First-principles data

RPBE on rescaled rev-vdW-DF2 geometries gives substitutional Sb at a top-layer Si site of Ni/Si-terminated NiSi(010) (c > a > b cell setting) (remark: the same calculation in rev-vdW-DF2 missed its lab check on pure metals) a substitution energy of Sb for Si (Sb referenced to gas-phase SbH₃ minus 3/2 H₂, Si to solid Si) of -1.59 eV and a segregation energy ΔE_seg referenced to a like site 5.0 Å beneath the surface (negative values favour this site) of -2.14 eV. PBEsol on HSE06 geometries predicts that the indium-nickel pair (In_Si–Niᵢ) in Si (silicon) (charge 0, spin 1/2, about Cs symmetry, nucleus: Ni with 5 Si at 2.27 to 2.37 Å and 1 In at 2.53 Å, part of the defect and with the most spin) (remark: transition-metal guests' couplings missed their lab check; the orbital term is left out, and may be large) has a dipolar hyperfine parameter T for ⁶¹Ni (A∥ = A_iso + 2T) of 14.9 MHz. r2SCAN on HSE06 geometries gives the sodium-titanium pair (NaMg–TiMg) in MgO (magnesium oxide) (charge 0, spin 1/2, about Cs symmetry, nucleus: O with 1 Ti at 2.07 Å and 5 Mg at 2.12 to 2.18 Å, 2.07 Å from the atom with the most spin) (remark: in a test radical the isotropic part was over 25% off the all-electron value) an isotropic ¹⁷O hyperfine constant A_iso of 1.59 MHz and a ¹⁷O dipolar hyperfine coupling T (A∥ = a_iso + 2T) of 0.30 MHz. rev-vdW-DF2 predicts that the band of the O-H stretch of OH bonded to three Hf (one mode per cell) at the reacting site before the step O-H* + O-HfCl3* → (O)2HfCl2* + HCl (earlier: HfCl4 binds at O-H and loses Cl as HCl; one surface proton had also moved) on hydroxylated monoclinic HfO₂(001) (bridging OH density 7.6 nm⁻²) (A_cell = 1.1 nm²) (remark: not checked against measurements) has an IR intensity per cell with the field normal to the surface of 0.6 km/mol. HSE06 gives sodium in an interstitial position (Naᵢ) in ordered Mg₀.₁₂₅Zn₀.₈₇₅Se (space group F-43m) (chemically ordered alloy, elemental reservoirs (Δμi = 0 for all species)) (remark: a lower state may be missing; not checked against measurements) a defect formation energy at mid-gap of -0.19 eV, a q minimizing the formation energy E_f(q) at EF = Eg/2 above the VBM of 1 e and a formation energy E_f of the defect with charge +1 for a Fermi level at the top of the valence band of -1.44 eV. rev-vdW-DF2 gives the elementary step AlI₃* → AlI₂* + I* on Al₃Sc(111) (Al/Sc termination) precovered with 3.0 cyclopentadienyl (Cp) per nm² (lateral cell area: 2.03 nm²) (remark: may include a further rebuilding of the surface) an Al-I bond length in the transition state (breaking bond) of 3.99 angstrom, an absolute value of the transition-state imaginary frequency, frozen slab of 17 1/cm, a net Bader charge of the adsorbate at the transition state of 0.05 e and a zero-point energy correction to the forward activation energy of -0.01 eV. optB88-vdW//rev-vdW-DF2 gives the reaction Al(Me-amd)(C2H5)2* → Al(Me-amd)(C2H5)* + C2H5* on Al/Cu-terminated η2-CuAl(001) (axes b < c < a) (Me-amd: N,N'-dimethylacetamidinate) (remark: the same calculation in rev-vdW-DF2 missed its lab check; no saddle was found on the path) a maximum energy along the proposed reaction path, relative to the adsorbed reactant of 0.40 eV and an apparent activation energy along the proposed path, relative to the reactant in the gas phase of -1.71 eV. RPBE on r2SCAN+rVV10 geometries predicts that the Mo(110)/wz-Al₀.₆₇Sc₀.₃₃N(0001)/Mo(110) heterostructure under short-circuit conditions (8 cation planes thick, ordered alloy with zigzag chains of the rarer cation, bcc Mo strained to fit the film, single domain, with Mg in place of all the outermost cations at its top interface) (remark: not checked against measurements; an interface reacted) has a polarisation-induced change in mean electron barrier Δφn (both interfaces, up state minus down state) of -0.52 eV and an energy difference between polarization states (up minus down) of 0.82 J/m^2. rev-vdW-DF2//r2SCAN+rVV10 gives the etch step COF2(g) → COF (on 1 As) + F (on 1 In) (COF2 breaking its C-F bond) on bare (110) facet of InAs (A = 1.57 nm² per surface cell) (remark: not checked against measurements) an adsorption energy E_ads prior to reaction, with negative values for exothermic adsorption of -0.34 eV and a reaction energy referenced to the separated reactants of -0.93 eV. r2SCAN predicts that a nitrogen dopant on an oxygen site (NO) in ordered Hf₀.₅Zr₀.₅O₂ (space group Pc) (at an O site coordinated by 1 Hf and 2 Zr (mean distance 2.11 Å), magnetic moment 0 μB in charge state +3 and 1 μB in charge state +2, metastable configuration in charge state +2) (remark: it has rearranged away from the named sites; the host also self-traps holes; such energies were too low in their lab check) has a vertical photoionization energy for hole emission from charge state +3 of 4.22 eV. PBEsol on HSE06 geometries predicts that a complex of a vanadium dopant on a silicon site and interstitial carbon in 4H-silicon carbide (space group P6₃mc) (4H polytype, charge 0, spin 1/2, on the quasi-cubic site of Si, about Cs symmetry, nucleus: Si with 4 C at 1.84 to 1.90 Å, 3.13 Å from the atom with the most spin, mean of 2 alike) (remark: the isotropic part lacks core polarization) has a ²⁹Si isotropic hf coupling (Axx + Ayy + Azz)/3 of -17.1 MHz and a ²⁹Si anisotropic hyperfine parameter b (with A∥ = a + 2b) of -0.75 MHz. harmonic transition-state theory on RPBE//rev-vdW-DF2 gives the reaction AlH3(N(CH3)3)* → AlH3* + N(CH3)3* on Al-terminated RuAl(100) precovered with 2.5 (EtCp) per nm² (1.61 nm² cell) (remark: the layer rearranges into a higher form than its reference, and a lower one may exist; the barrier may be too high, as the path starts above the reactants' lowest state; the search may have missed a lower arrangement of the layer; only an estimate, as no saddle converged; may be too fast, as any rise to the separated fragments isn't counted; the reactant is unbound in this method, so this means little) a log10(kf/s⁻¹) at 200 °C of 11.6, a log10(kf/s⁻¹) at 300 °C of 11.9 and a log10(kf/s⁻¹) at 400 °C of 12.2. DD-RSH-CAM gives a palladium dopant on an arsenic site (PdAs) in monoclinic arsenic triselenide (4e site, 3-fold Se coordination, ⟨d⟩ = 2.42 Å) a q_max (stable charge states) of 1 e. LAK on r2SCAN geometries predicts that Zn-site-doped ZnO (P63mc, [Re]/([Re]+[Zn]) = 2.78%, N_Re = 1.2×10²¹ cm⁻³) (neutral-dopant supercell, cell held at the pristine r2SCAN lattice, point symmetry 1 at the site, spin-orbit coupling omitted) (remark: not checked against measurements; another form is close in energy, and other methods may prefer it; one dopant per cell can't show mixed charge states) has a number of delocalized host-band carriers per dopant atom of 0.00. rev-vdW-DF2//r2SCAN+rVV10 predicts that Cp2Ru on the clean GaSb(110) surface (molecular adsorption, coverage 0.63 nm⁻²) (remark: the same calculation in r2SCAN+rVV10 missed its lab check) has a binding energy to the surface (negative if bound) of -0.54 eV. LAK on r2SCAN geometries gives an O atom (bonded to 1 In and 2 Ga at 1.87 to 2.12 Å) in amorphous In-Ga-Zn oxide (In:Ga:Zn = 1:4:1) (defect-free, quenched sample 6) (remark: such values missed their lab check; a learned potential made the glass) a NQCC C_Q for ¹⁷O of 4.45 MHz.